Q: What does HSE06 hybrid DFT give for a complex of a substitutional Zn impurity and a substitutional Ge impurity in silicon-I (charge 0, spin 1, about Cs symmetry, nucleus: Si with 3 Si at 2.33 to 2.35 Å and 1 Zn at 2.44 Å, 3.92 Å from the atom with the most spin, mean of 2 alike) (remark: the ground state is unsure; the isotropic part lacks core polarization)?
A: The ²⁹Si isotropic hyperfine coupling constant is -38.2 MHz and the ²⁹Si anisotropic HFCC A_aniso (A∥ = A_iso + 2A_aniso) is -15.0 MHz.

Q: What does r2SCAN on r2SCAN+rVV10 geometries give for the adsorbed product of the step O-AlMe(OiPr)* + H2O → O-Al(OH)(OiPr)* + CH4 (earlier: AlMe2(OiPr) monomer binds at O-H and loses Me as CH4) on hydroxylated α-Al2O3(0001), with 15.3 bridging OH per nm² (coverage 0.73 per nm²) (remark: the product may have lower forms)?
A: The change in the vacuum energy level from the adsorbate-free to the adsorbate-covered surface is 0.43 eV.

Task: estimate the r2SCAN meta-GGA result for the 108 O atoms in amorphous In-Ga oxide (In:Ga = 1:1) (defect-free, quenched sample 3) (remark: not checked against measurements; a learned potential made the glass).
Answer: standard deviation of the initial-state O 1s core-level shift across atoms 0.31 eV, min. O 1s ΔEB (initial state, vs. mean) -0.81 eV and max. initial-state O 1s BE shift (vs. the mean of these O atoms) 0.81 eV

Task: estimate the r2SCAN+rVV10 result for a full inhibitor layer of acetic acid (bound by AcOH + OH* → C2H3O2* + H2O) on disordered RuO2 layer on Ru(0001), with 3.8 OH per nm² (a model of ruthenium's native oxide) (1.57 nm² surface unit cell, packing density 3.8 molecules/nm²) (remark: one patch of a glass that a learned potential made; sensitive to the site).
Answer: E_vac − EF 4.45 eV

Task: estimate the r2SCAN meta-GGA result for S on O's site next to a vacancy of O in monoclinic HfO2 [P21/c] (in the lowest form on its migration path) (remark: a rival form or path lies close; not checked against measurements).
Answer: Ω_rel at q = 0 2.1 Å³

Task: estimate the PBE0-D3(BJ) result for the gas-phase reaction TiCp(NEt2)3 → TiCp(NEt2)2 + NEt2.
Answer: d_reactant(Ti-N), leaving ligand 1.935 Å, Σ(Wiberg-Mayer bond orders) to the leaving ligand 0.94, relaxed stretching force constant of the bond being broken 265 N/m, Bader charge of the leaving ligand in the reactant -0.53 e and De (frozen fragment geometries) 334 kJ/mol

Q: What does r2SCAN with HSE06 band edges give for an Au-on-Y substitution in cubic yttrium oxide [Ia-3, cubic] (Wyckoff position 24d, 6-fold coordinated by O, mean distance 2.28 Å, chemical potentials at the lowest formation energy: Δμ(Au) = 0 eV, Δμ(Y) = -8.04 eV (referenced to the elements)) (remark: not checked against measurements)?
A: The E_f(q = +2, EF = E_VBM) is -0.08 eV, the E_f(q = 0, EF = E_VBM) is 2.33 eV, the E_f(q = -1, EF = E_VBM) is 5.29 eV, the E_f(q = -2, EF = E_VBM) is 7.91 eV and the formation energy for EF in the middle of the band gap is 2.25 eV.

Q: What does LAK give for Sr3Rh8B6 [Fmmm] (r2SCAN structure, axes a < b < c)?
A: The product of bulk resistivity and electron mean free path for current along a, with constant mean free path is 21.6 ×10⁻¹⁶ Ω m², the ρ₀λ product along b (constant mean free path approximation) is 24.4 ×10⁻¹⁶ Ω m², the product of bulk resistivity and electron mean free path for current along c, with constant mean free path is 23.0 ×10⁻¹⁶ Ω m² and the ρ0λ from the directionally averaged conductivity in the constant-mean-free-path approximation is 22.9 ×10⁻¹⁶ Ω m².

Q: What does transition-state theory on ωB97M-V//r2SCAN+rVV10 give for the reaction O-H* + Ru(tmm)(CO)3 → O-Ru(CO)3(tmm·H)* (Ru(tmm)(CO)3 = tricarbonyl(trimethylenemethane)ruthenium) at a full inhibitor layer of (dimethylamino)trimethylsilane (bound by SiMe3(NMe2) + H* → SiC3H9* + C2H7N; 2.0 per nm²), less one molecule per cell, on (0001) surface of β-Si3N4 with 6.0 OH and 6.0 NH groups per square nanometre (1.50 nm² slab cell, gas phase at 10 Pa) (remark: not checked against measurements; the product can fall back, so it assumes a further step that takes 1 s; the slab has a lower form; with estimated vibrations)?
A: The log10 of the net rate per site in s⁻¹ at 150 °C, ignoring competing reactions is -9.7, the log10 of the net rate per site in s⁻¹ at 250 °C, ignoring competing reactions is -8.7 and the log10 of the net rate per site in s⁻¹ at 350 °C, ignoring competing reactions is -9.5.

Q: What does rev-vdW-DF2 give for an ordered monolayer of the carboxylic acid C19H38O2 (R-COOH → RCOO* + ½ H2, R = octadecyl) on bare Cu(111) (3.64 molecules per nm², 1 per cell) (remark: this kind of calculation missed its lab check; such changes were mostly too negative)?
A: The coating-induced work function change is -0.91 eV.

Q: What does ωB97M-V/C-PCM//B3LYP-D4 give for the rupture of the Si–N linkage upon H2PO4⁻ attack on Si(NH2)2F–NHSiH3 (a molecular model of silicon nitride) in aqueous media (1 M etchant, 3 more waters treated explicitly, associative channel) (remark: this method missed its lab check)?
A: The G_rel of the reactant complex (RC) at 25 °C, with the infinitely separated reactants set to zero is 21.4 kJ/mol, the free energy of TS1 (Si–O formation with H transfer) relative to the isolated reactants at 25 °C is 26.9 kJ/mol, the G(first intermediate, adduct) − G(separated reactants) at 25 °C is -28.4 kJ/mol, the TS2 free energy referenced to the free reactants (H-transfer step, T = 25 °C) is 6.6 kJ/mol and the free energy of intermediate 2 (an adduct) with respect to the isolated reactants at 25 °C is 4.6 kJ/mol.

Q: What does r2SCAN+rVV10 give for a near-interface Ga dangling bond with three N back-bonds at Si3N4 on both polar faces of GaN (0.6 Å into the GaN from interface 1, the Ga face, (0001), of GaN against Si3N4, total charge 0, reaction: Ga• + H2 → Ga-H + H) (remark: one path at one site in one model; a route with other bond changes is lower; the released atom ends up bonded, not free; an end point may not be fully relaxed; not checked against measurements)?
A: The energy of the transition state with respect to the neutral dangling bond plus free H2 is 1.27 eV.

Task: estimate the r2SCAN meta-GGA result for polar orthorhombic (Pca21) Hf0.5Zr0.5O2 with Y on 3.12% of the cation sites and Ta on 3.12% of the cation sites (stress-free, one quasi-random Hf15Zr15YTaO64 cell, single domain, axis 1 the long one and 3 along the polarization as counted from fluorite) (remark: not checked against measurements).
Answer: piezoelectric stress coefficient e33 -1.42 C/m2, piezoelectric stress coefficient e31 -2.03 C/m2, piezoelectric stress coefficient e32 -1.68 C/m2, piezoelectric stress coefficient e15 -0.32 C/m2 and piezoelectric stress coefficient e24 0.68 C/m2

Task: estimate the rev-vdW-DF2 result for CH3C(CH2)NCCHN* → CH3C(CH)NCCHN* + H* on Al/Co-terminated CoAl(110).
Answer: TS C···H distance (bond cleavage) 1.67 Å, magnitude of the TS imaginary frequency with the slab atoms held fixed 698 1/cm, Q_ads^TS (Bader, net) -2.81 e and ΔE_ZPE‡ for the forward reaction -0.12 eV

Task: estimate the RPBE//rev-vdW-DF2 result for the O-transfer step from adsorbed CH3O to the Rh(211) surface, CH3O* → CH3* + O* (remark: not checked against measurements).
Answer: reaction energy E_rxn, non-interacting separate adsorbates -0.25 eV

Q: What does scalar-relativistic PBE0 give for a neutral S atom interacting with a neutral Sr atom in vacuum (lowest state found, referenced to the free atoms) (remark: not checked against measurements)?
A: The interaction potential at an internuclear distance of 1.8 Å is 2.297 eV, the interaction potential at an internuclear distance of 2 Å is -1.547 eV and the interaction potential at an internuclear distance of 2.2 Å is -3.200 eV.

Task: estimate the rev-vdW-DF2 on r2SCAN+rVV10 geometries result for one HCl molecule in fluorinated silica glass (SiOF) at 7 at.% F (simulated as Si36F8O68) (at one supercell's bottleneck, ringed by 8 Si and 8 O atoms and centred 2.35 Å from the nearest atom of the empty host, with a closest H–O contact of 1.61 Å) (remark: not checked against measurements; the glass is a bond-switching model).
Answer: gas permeation barrier, taken as the maximum insertion energy along the easiest path through the glass with respect to the free gas 0.52 eV and bottleneck energy of the easiest diffusion path through the glass, relative to the most stable site 0.93 eV

Task: estimate the r2SCAN meta-GGA result for Ni-doped tetragonal (P42/nmc) ZrO2 with Ni on 6.25% of cation sites and compensating vacancies on 3.12% of O sites (zero external stress, random alloy modelled by one Zr30Ni2O62 SQS) (remark: not checked against measurements).
Answer: one third of the trace of the optical dielectric tensor 5.03

Task: estimate the ωB97X-D3(BJ) result for gaseous CuCl(NH2)⁻ (singlet, anion of: amidochlorocopper).
Answer: Cu-Cl internuclear distance 2.163 Å, Cu-N internuclear distance 1.874 Å and Cl–Cu–N valence angle 177 °

Task: estimate the DD-PBE0 on HSE06 geometries result for a missing Zn atom in IGZO [P2/m, monoclinic] (Ga and Zn ordered in rows, charge +1, spin 1/2, about C1 symmetry, nucleus: O with 1 O at 1.32 Å and 1 In at 2.37 Å, part of the defect and with the most spin) (remark: the state is in doubt).
Answer: isotropic ¹⁷O hyperfine constant A_iso -54.1 MHz, ¹⁷O axial hyperfine parameter b with A∥ = a + 2b -99.5 MHz, ¹⁷O NQCC 18.2 MHz and site spin magnetisation (Voronoi-cell integration) 0.579 electrons

Q: What does DFT (PBEsol) give for 3.12 cat.% La + 3.12 cat.% Al co-doped tetragonal ZrO2 (P42/nmc) with compensating O vacancies on 1.56% of O sites (zero external stress, random alloy modelled by one Zr30LaAlO63 SQS) (remark: the same calculation in r2SCAN+rVV10 missed its lab check)?
A: The mean strain-clamped static permittivity, electronic plus ionic is 46.8, the lowest principal static κ at fixed strain is 22.9, the median principal value of the static relative permittivity tensor, constant strain is 51.7 and the largest principal static dielectric constant at fixed strain is 65.8.

Q: What does ωB97M-V//ωB97X-D3(BJ) give for gaseous Ru(tBu-dad) (name: (1,4-di-tert-butyl-1,4-diazabutadiene)ruthenium) (remark: a ground state's spin is unsure; spin-contaminated)?
A: The N 2p contribution to the hole orbital after ionisation without geometry relaxation is 50 %, the C 2p contribution to the hole orbital after ionisation without geometry relaxation is 33 %, the Ru 4d contribution to the hole orbital after ionisation without geometry relaxation is 9 %, the proportion of the orbital losing an electron on vertical ionization that is not described by the free atoms' occupied shells is 6 % and the RMS radius of the vertically ionized orbital is 2.0 Å.

Q: What does r2SCAN meta-GGA give for a Pt-on-Si substitution in 4H-silicon carbide (h configuration on the Si sublattice, M(q = -1) = 3 μ_B, M(q = -2) = 2 μ_B) (remark: such values missed their lab check)?
A: The relaxation energy in charge state -1, from the equilibrium geometry of charge state -2 is 0.24 eV, the Huang–Rhys factor S for relaxation in charge state -1 from the geometry of charge state -2 is 3.9, the effective phonon energy ħΩ in charge state -1, along the -1/-2 configuration coordinate is 48 meV, the relaxation energy in charge state -2, from the equilibrium geometry of charge state -1 is 0.24 eV, the Huang–Rhys factor S for relaxation in charge state -2 from the geometry of charge state -1 is 3.8 and the effective phonon energy ħΩ in charge state -2, along the -1/-2 configuration coordinate is 48 meV.

Task: estimate the ωB97M-V//ωB97X-D3(BJ) result for gaseous TeF (name: tellurium monofluoride).
Answer: adiabatic electron affinity Eea 2.11 eV